orthorhombic Ta<sub>2</sub>NbSi<sub>6</sub> (C222) was studied in r2SCAN+rVV10 (remark: doubtful: it includes the strain energy of another functional's geometry), where its ΔH<sub>mix</sub> relative to TaSi<sub>2</sub> (P6222) and NbSi<sub>2</sub> (P6222) equals -1.223 meV/atom.